Crystal & Space group & Case & Functional & Remark & Result \\
\hline
C & Fd-3m & Re on C's site, net spin 2 μB at charge +1 and 1 μB at charge 0 & HISS & such values missed their lab check & ΔE$_{rel}$ at q = +1, initial geometry q = 0 0.04 eV; Huang–Rhys factor S for relaxation in charge state +1 from the geometry of charge state 0 0.38; effective phonon frequency ħΩ for charge state +1 in the +1/0 configuration coordinate diagram 92 meV; ΔE$_{rel}$ at q = 0, initial geometry q = +1 0.04 eV; Huang–Rhys factor S for relaxation in charge state 0 from the geometry of charge state +1 0.38; effective phonon frequency ħΩ for charge state 0 in the +1/0 configuration coordinate diagram 93 meV \\
wurtzite aluminum nitride & - & substitutional Sb on the N site (Sb$_{\mathrm{N}}$), N↑ − N↓ equivalent to 3 μB at q = +3 and 2 μB at q = +2 & DD-r2SCAN & the spin is unsure; such values missed their lab check & ΔE$_{rel}$ at q = +3, initial geometry q = +2 0.68 eV; Huang–Rhys factor S for relaxation in charge state +3 from the geometry of charge state +2 13; effective phonon frequency ħΩ for charge state +3 in the +3/+2 configuration coordinate diagram 41 meV; ΔE$_{rel}$ at q = +2, initial geometry q = +3 0.73 eV; Huang–Rhys factor S for relaxation in charge state +2 from the geometry of charge state +3 14; effective phonon frequency ħΩ for charge state +2 in the +3/+2 configuration coordinate diagram 44 meV \\
silicon-I & - & N–As complex (N$_{\mathrm{i}}$–As$_{\mathrm{Si}}$), N↑ − N↓ equivalent to 0 μB at q = +2 and 1 μB at q = +1 & hybrid DFT (HSE06) & one charge is never the lowest (negative U); the pair isn't bound at some charges; such values missed their lab check & ΔE$_{rel}$ at q = +2, initial geometry q = +1 0.15 eV; Huang–Rhys factor S for relaxation in charge state +2 from the geometry of charge state +1 6.4; effective phonon frequency ħΩ for charge state +2 in the +2/+1 configuration coordinate diagram 23 meV; ΔE$_{rel}$ at q = +1, initial geometry q = +2 0.10 eV; Huang–Rhys factor S for relaxation in charge state +1 from the geometry of charge state +2 4.2; effective phonon frequency ħΩ for charge state +1 in the +2/+1 configuration coordinate diagram 24 meV \\
monoclinic hafnium oxide & P2$_1$/c, #14 & Cu–Sc complex (Cu$_{\mathrm{i}}$–Sc$_{\mathrm{Hf}}$), N↑ − N↓ equivalent to 0 μB at q = +2 and 1 μB at q = +1 & hybrid DFT (HSE06) & such values missed their lab check & ΔE$_{rel}$ at q = +2, initial geometry q = +1 1.02 eV; Huang–Rhys factor S for relaxation in charge state +2 from the geometry of charge state +1 21; effective phonon frequency ħΩ for charge state +2 in the +2/+1 configuration coordinate diagram 43 meV; ΔE$_{rel}$ at q = +1, initial geometry q = +2 1.13 eV; Huang–Rhys factor S for relaxation in charge state +1 from the geometry of charge state +2 24; effective phonon frequency ħΩ for charge state +1 in the +2/+1 configuration coordinate diagram 42 meV \\
alpha-gallium nitride & - & Ga–P complex (Ga$_{\mathrm{i}}$–P$_{\mathrm{N}}$), N↑ − N↓ equivalent to 1 μB at q = +2 and 0 μB at q = +1 & DD-r2SCAN & one charge is never the lowest (negative U); such values missed their lab check & ΔE$_{rel}$ at q = +2, initial geometry q = +1 0.90 eV; Huang–Rhys factor S for relaxation in charge state +2 from the geometry of charge state +1 42; effective phonon frequency ħΩ for charge state +2 in the +2/+1 configuration coordinate diagram 19 meV; ΔE$_{rel}$ at q = +1, initial geometry q = +2 0.87 eV; Huang–Rhys factor S for relaxation in charge state +1 from the geometry of charge state +2 34; effective phonon frequency ħΩ for charge state +1 in the +2/+1 configuration coordinate diagram 22 meV \\
wurtzite zinc oxide & P6$_3$mc, #186 & substitutional Mo on the Zn site (Mo$_{\mathrm{Zn}}$), N↑ − N↓ equivalent to 0 μB at q = +4 and 1 μB at q = +3 & DD-r2SCAN & an unsure charge correction; such values missed their lab check & ΔE$_{rel}$ at q = +4, initial geometry q = +3 1.08 eV; Huang–Rhys factor S for relaxation in charge state +4 from the geometry of charge state +3 37; effective phonon frequency ħΩ for charge state +4 in the +4/+3 configuration coordinate diagram 26 meV; ΔE$_{rel}$ at q = +3, initial geometry q = +4 1.21 eV; Huang–Rhys factor S for relaxation in charge state +3 from the geometry of charge state +4 41; effective phonon frequency ħΩ for charge state +3 in the +4/+3 configuration coordinate diagram 26 meV \\
rhombohedral lanthanum aluminate & R$\bar{3}$c, #167 & substitutional Sb on the Al site (Sb$_{\mathrm{Al}}$), N↑ − N↓ equivalent to 1 μB at q = +1 and 0 μB at q = 0 & DFT (r2SCAN) & one charge is never the lowest (negative U); from an extrapolated curve; such values missed their lab check & ΔE$_{rel}$ at q = 0, initial geometry q = +1 1.82 eV; Huang–Rhys factor S for relaxation in charge state 0 from the geometry of charge state +1 46 \\
h-BN & P63/mmc & Al on B's site, net spin 0 μB at charge 0 and 1 μB at charge -1 & DFT (r2SCAN) & one charge is never the lowest (negative U); such values missed their lab check & ΔE$_{rel}$ at q = 0, initial geometry q = -1 1.86 eV \\
rutile (titanium dioxide) & - & substitutional Mo on the Ti site (Mo$_{\mathrm{Ti}}$), N↑ − N↓ equivalent to 0 μB at q = +2 and 1 μB at q = +1 & DFT (r2SCAN) & depends on the cell's size; from an extrapolated curve; such values missed their lab check & ΔE$_{rel}$ at q = +1, initial geometry q = +2 0.81 eV; Huang–Rhys factor S for relaxation in charge state +1 from the geometry of charge state +2 23 \\
zinc-blende gallium phosphide & F$\bar{4}$3m, #216 & substitutional As on the Ga site (As$_{\mathrm{Ga}}$), N↑ − N↓ equivalent to 0 μB at q = 0 and 1 μB at q = -1 & DD-r2SCAN & from an extrapolated curve; such values missed their lab check & ΔE$_{rel}$ at q = -1, initial geometry q = 0 0.42 eV; Huang–Rhys factor S for relaxation in charge state -1 from the geometry of charge state 0 43 \\
monoclinic ZrO2 & P21/c & La on Zr's site, net spin 3 μB at charge +2 and 2 μB at charge +1 & DD-r2SCAN & the same atoms are lower as another defect; from an extrapolated curve; such values missed their lab check & ΔE$_{rel}$ at q = +2, initial geometry q = +1 1.10 eV; Huang–Rhys factor S for relaxation in charge state +2 from the geometry of charge state +1 29 \\
4H-silicon carbide & P6$_3$mc, #186 & Si monovacancy complexed with substitutional vanadium on the Si site, hk configuration on Si sites, total magnetic moment 2 μ_B for q = -1 and 1 μ_B for q = -2 & DD-r2SCAN & the spin is unsure; a lower electronic state was found; such values missed their lab check & ΔE$_{rel}$ at q = -1, initial geometry q = -2 0.38 eV; Huang–Rhys factor S for relaxation in charge state -1 from the geometry of charge state -2 8.4; effective phonon frequency ħΩ for charge state -1 in the -1/-2 configuration coordinate diagram 38 meV; ΔE$_{rel}$ at q = -2, initial geometry q = -1 0.44 eV; Huang–Rhys factor S for relaxation in charge state -2 from the geometry of charge state -1 8.3; effective phonon frequency ħΩ for charge state -2 in the -1/-2 configuration coordinate diagram 46 meV \\
zinc-blende ZnS & F-43m & N on S's site, net spin 1 μB at charge 0 and 0 μB at charge -1 & HISS & such values missed their lab check & ΔE$_{rel}$ at q = -1, initial geometry q = 0 2.06 eV \\
rutile GeO2 & P42/mnm & Tc on Ge's site, net spin 2 μB at charge +1 and 3 μB at charge 0 & DD-r2SCAN & such values missed their lab check & ΔE$_{rel}$ at q = +1, initial geometry q = 0 0.89 eV; Huang–Rhys factor S for relaxation in charge state +1 from the geometry of charge state 0 12; effective phonon frequency ħΩ for charge state +1 in the +1/0 configuration coordinate diagram 66 meV; ΔE$_{rel}$ at q = 0, initial geometry q = +1 0.96 eV; Huang–Rhys factor S for relaxation in charge state 0 from the geometry of charge state +1 13; effective phonon frequency ħΩ for charge state 0 in the +1/0 configuration coordinate diagram 68 meV \\
A-lanthanum oxide & - & substitutional Sb on the La site (Sb$_{\mathrm{La}}$), total magnetization (μB): 0 for q = +2, 1 for q = +1, metastable minimum for q = +2 & DFT (r2SCAN) & one charge is never the lowest (negative U); such values missed their lab check & ΔE$_{rel}$ at q = +2, initial geometry q = +1 0.99 eV; Huang–Rhys factor S for relaxation in charge state +2 from the geometry of charge state +1 38; effective phonon frequency ħΩ for charge state +2 in the +2/+1 configuration coordinate diagram 21 meV; ΔE$_{rel}$ at q = +1, initial geometry q = +2 1.47 eV; Huang–Rhys factor S for relaxation in charge state +1 from the geometry of charge state +2 48; effective phonon frequency ħΩ for charge state +1 in the +2/+1 configuration coordinate diagram 27 meV \\
HZO & Pc, #7 & substitutional Si on the Hf site (Si$_{\mathrm{Hf}}$), N↑ − N↓ equivalent to 1 μB at q = -1 and 0 μB at q = -2 & HISS & such values missed their lab check & ΔE$_{rel}$ at q = -1, initial geometry q = -2 1.48 eV; Huang–Rhys factor S for relaxation in charge state -1 from the geometry of charge state -2 31; effective phonon frequency ħΩ for charge state -1 in the -1/-2 configuration coordinate diagram 43 meV; ΔE$_{rel}$ at q = -2, initial geometry q = -1 1.18 eV; Huang–Rhys factor S for relaxation in charge state -2 from the geometry of charge state -1 26; effective phonon frequency ħΩ for charge state -2 in the -1/-2 configuration coordinate diagram 39 meV \\